Simulation summary

- Pd-Pb compound Pd4Pb (space group R-3m): r2SCAN computed band gap 0.00 eV
- PdSb2P6O22 (space group R-3): HSE06 computed band gap 1.04 eV